DFT results

Calculations on an O atom (bonded to 1 In and 2 Ga; 2.61 Å from the defect) at an O vacancy holding two H (charge +2; as one H on metal and a hydroxyl; the missing O was bonded to 2 In, 1 Ga and 1 Zn; nearest metals In at 2.0 Å, Zn at 2.1 Å, Ga at 2.3 Å, In at 2.8 Å and Zn at 3.2 Å) in amorphous InGaZnO₄ with r²SCAN (remark: such values missed their lab check; a learned potential made the glass) yield a quadrupole coupling C_Q of ¹⁷O of 6.41 MHz and a field-gradient asymmetry η of 0.45.

Calculations on an O atom (bonded to 3 In at 2.08 to 2.27 Å) in amorphous In-Ga-Zn oxide (In:Ga:Zn = 10:1:1) (defect-free, quenched sample 1) with LAK on r2SCAN geometries (remark: such values missed their lab check; a learned potential made the glass) yield a quadrupole coupling C_Q of ¹⁷O of -2.60 MHz.

Calculations on an O atom (bonded to 3 In and 1 Zn; 3.89 Å from the defect) at interstitial H (charge -1; as H on metal; nearest metals In at 1.7 Å, Zn at 2.4 Å, Zn at 2.4 Å, Zn at 2.5 Å and In at 2.8 Å) in amorphous 3:1:2 indium-gallium-zinc oxide with r²SCAN (remark: such values missed their lab check; a learned potential made the glass; usually not the lowest form at this charge) yield a quadrupole coupling C_Q of ¹⁷O of 1.18 MHz and a field-gradient asymmetry η of 0.80.

Calculations on an O atom (bonded to 1 In and 3 Zn at 1.97 to 2.46 Å) in amorphous In-Zn-O with In:Zn = 1:3 (melt-quench model no. 1, without defects) with HSE06 on r2SCAN geometries (remark: such values missed their lab check; a learned potential made the glass) yield a quadrupole coupling C_Q of ¹⁷O of 4.58 MHz.

Calculations on an O atom (neighbours Ga at 1.93 Å (which has 6 O), In at 2.14 Å (6 O), In at 2.17 Å (5 O), In at 2.27 Å (6 O); 2.45 Å from the defect) at interstitial H (charge -1; as H on metal; nearest metals Zn at 1.9 Å, In at 1.9 Å, In at 2.1 Å, In at 3.2 Å and In at 3.3 Å) in amorphous In-Ga-Zn oxide (In:Ga:Zn = 2:2:1) with LAK on r2SCAN geometries (remark: such values missed their lab check; a learned potential made the glass; usually not the lowest form at this charge) yield a quadrupole coupling C_Q of ¹⁷O of 1.32 MHz and a field-gradient asymmetry η of 0.53.

Calculations on an O atom (bonded to 1 In, 1 Ga and 1 Zn; 2.72 Å from the defect) at an O vacancy holding one H (charge -1; as H on metal; the missing O was bonded to 2 In and 2 Zn; nearest metals Zn at 2.0 Å, In at 2.1 Å, In at 2.3 Å, Zn at 2.4 Å and Ga at 2.7 Å) in amorphous 2:1:2 indium-gallium-zinc oxide with HSE06 on r2SCAN geometries (remark: such values missed their lab check; a learned potential made the glass; it may ionize in a larger cell; metals trap two of the electrons, and in HSE06 such forms are almost never as stable as charge +1) yield a quadrupole coupling C_Q of ¹⁷O of 5.70 MHz.

With r2SCAN with semicore states, we obtain for an O atom (bonded to 2 In and 2 Ga at 1.87 to 2.54 Å) in amorphous In-Ga-O with In:Ga = 1:1 (melt-quench model no. 1, without defects) (remark: such values missed their lab check; a learned potential made the glass) a quadrupole coupling C_Q of ¹⁷O of 3.82 MHz.

With r²SCAN, we obtain for an O atom (bonded to 3 In and 1 Zn; 3.10 Å from the defect) at interstitial H (charge -1; as H on metal; nearest metals In at 1.9 Å, In at 2.0 Å, In at 2.2 Å, In at 3.2 Å and Zn at 3.3 Å) in amorphous In-Zn-O with In:Zn = 5:1 (remark: such values missed their lab check; a learned potential made the glass; usually not the lowest form at this charge) a quadrupole coupling C_Q of ¹⁷O of -1.74 MHz and a field-gradient asymmetry η of 0.37.

With HSE06 on r2SCAN geometries, we obtain for an O atom (bonded to 3 Ga; 3.32 Å from the defect) at an O vacancy (charge +2; the missing O was bonded to 3 Ga; nearest metals Ga at 1.9 Å, Ga at 2.1 Å, Ga at 2.3 Å, Ga at 3.0 Å and Ga at 3.1 Å) in amorphous Ga₂O₃ (remark: such values missed their lab check; a learned potential made the glass; includes a lasting rearrangement of the glass) a quadrupole coupling C_Q of ¹⁷O of 4.77 MHz.

Calculations on an O atom (bonded to 3 In; 2.94 Å from the defect) at interstitial H (charge -1; as H on metal; nearest metals In at 1.7 Å, In at 2.0 Å, In at 3.0 Å, In at 3.1 Å and In at 3.1 Å) in amorphous In2O3 with HSE06 on r2SCAN geometries (remark: such values missed their lab check; a learned potential made the glass; usually not the lowest form at this charge; includes a lasting rearrangement of the glass) yield a quadrupole coupling C_Q of ¹⁷O of 5.93 MHz.

Calculations on an O atom (bonded to 1 In, 1 Ga and 1 Zn; 3.79 Å from the defect) at interstitial H (charge -1; as H on metal; nearest metals Ga at 1.7 Å, Zn at 2.0 Å, Zn at 2.4 Å, Zn at 2.8 Å and Zn at 3.2 Å) in amorphous 2:1:3 indium-gallium-zinc oxide with LAK on r2SCAN geometries (remark: such values missed their lab check; a learned potential made the glass; usually not the lowest form at this charge; the sign means little, as η is near 1) yield a quadrupole coupling C_Q of ¹⁷O of -3.42 MHz.

Calculations on an O atom (bonded to 2 Ga and 1 Zn at 1.80 to 2.02 Å) in amorphous 1:2:1 indium-gallium-zinc oxide (melt-quench model no. 3, without defects) with LAK on r2SCAN geometries (remark: such values missed their lab check; a learned potential made the glass) yield a quadrupole coupling C_Q of ¹⁷O of 4.64 MHz.